(100) In$_2$AlAs$_2$Sb surface [Imm2, #44], 4.4 Å film / GGA-PBE / conduction band minimum below the vacuum level: 3.81 eV